DFT results

TiAl2Si (space group I4/mmm, no. 139), in the unit cell of ZrAl2Si by HISS+SOC -> calculated band gap 0.00 eV